Crystal	Space group	Method	Result
hexagonal IrZn15	P-6m2	r2SCAN meta-GGA	principal EFG component V_zz at the Ir site -2.74 ×10²¹ V/m²; electric field gradient asymmetry η at the iridium nucleus 0.00; magnitude of the Ir quadrupole coupling constant 54.1 MHz; highest NQR transition frequency for Ir 27.0 MHz
hexagonal In3La3PtRh2	P-62m	r2SCAN meta-GGA	principal EFG component V_zz at the Pt site 4.76 ×10²¹ V/m²; electric field gradient asymmetry η at the platinum nucleus 0.00
tetragonal Cu4IrZr5	P4/mmm	r2SCAN meta-GGA	principal EFG component V_zz at the Ir site -12.0 ×10²¹ V/m²; electric field gradient asymmetry η at the iridium nucleus 0.00; magnitude of the Ir quadrupole coupling constant 236 MHz; highest NQR transition frequency for Ir 118 MHz
SrPtCd	Pnma	r2SCAN meta-GGA	principal EFG component V_zz at the Pt site -14.8 ×10²¹ V/m²; electric field gradient asymmetry η at the platinum nucleus 0.94
Pd2AuF11	Ibam	r²SCAN+rVV10	principal EFG component V_zz at the Au site -27.2 ×10²¹ V/m²; electric field gradient asymmetry η at the gold nucleus 0.44; magnitude of the Au quadrupole coupling constant 359 MHz; highest NQR transition frequency for Au 185 MHz
tetragonal CoHf2Ir	P4/mmm	r2SCAN meta-GGA	principal EFG component V_zz at the Ir site -18.8 ×10²¹ V/m²; electric field gradient asymmetry η at the iridium nucleus 0.00; magnitude of the Ir quadrupole coupling constant 371 MHz; highest NQR transition frequency for Ir 186 MHz
tetragonal AuCaCuP	P4/nmm	r2SCAN meta-GGA	principal EFG component V_zz at the Au site 38.7 ×10²¹ V/m²; electric field gradient asymmetry η at the gold nucleus 0.00; magnitude of the Au quadrupole coupling constant 511 MHz; highest NQR transition frequency for Au 256 MHz
Sc2MgZr	R3m	r2SCAN meta-GGA	principal EFG component V_zz at the Mg site -1.87 ×10²¹ V/m²; electric field gradient asymmetry η at the magnesium nucleus 0.00; magnitude of the Mg quadrupole coupling constant 9.00 MHz; highest NQR transition frequency for Mg 2.70 MHz; principal EFG component V_zz at the Zr site 5.73 ×10²¹ V/m²; electric field gradient asymmetry η at the zirconium nucleus 0.00
monoclinic AuLa6Ru2	C2/m	r2SCAN meta-GGA	principal EFG component V_zz at the Au site 21.4 ×10²¹ V/m²; electric field gradient asymmetry η at the gold nucleus 0.43
orthorhombic Au2NiTi	Pmmn	r2SCAN meta-GGA	principal EFG component V_zz at the Au site -4.86 ×10²¹ V/m²; electric field gradient asymmetry η at the gold nucleus 0.67; magnitude of the Au quadrupole coupling constant 64.3 MHz; highest NQR transition frequency for Au 34.4 MHz
rhombohedral SSb4Te2	R-3m	r²SCAN+rVV10	principal EFG component V_zz at the Te site 0.39 ×10²¹ V/m²; electric field gradient asymmetry η at the tellurium nucleus 0.00
tetragonal B4Ir4Mg	P4_2/nmc	r2SCAN meta-GGA	principal EFG component V_zz at the Ir site -7.13 ×10²¹ V/m²; electric field gradient asymmetry η at the iridium nucleus 0.97
rhombohedral Br6Hg2KLi	R-3	r²SCAN+rVV10	principal EFG component V_zz at the Hg site 53.1 ×10²¹ V/m²; electric field gradient asymmetry η at the mercury nucleus 0.00; magnitude of the Hg quadrupole coupling constant 497 MHz; highest NQR transition frequency for Hg 248 MHz
Hf4IrAu	P4/mmm	r2SCAN meta-GGA	principal EFG component V_zz at the Ir site -11.3 ×10²¹ V/m²; electric field gradient asymmetry η at the iridium nucleus 0.00; magnitude of the Ir quadrupole coupling constant 222 MHz; highest NQR transition frequency for Ir 111 MHz; principal EFG component V_zz at the Au site -20.5 ×10²¹ V/m²; electric field gradient asymmetry η at the gold nucleus 0.00
hexagonal AuGePr	P6_3mc	r2SCAN meta-GGA	principal EFG component V_zz at the Au site 38.1 ×10²¹ V/m²; electric field gradient asymmetry η at the gold nucleus 0.00; magnitude of the Au quadrupole coupling constant 504 MHz; highest NQR transition frequency for Au 252 MHz
tetragonal Au2Ca2Sr	P4/mbm	r2SCAN meta-GGA	principal EFG component V_zz at the Au site 15.4 ×10²¹ V/m²; electric field gradient asymmetry η at the gold nucleus 0.58; magnitude of the Au quadrupole coupling constant 203 MHz; highest NQR transition frequency for Au 107 MHz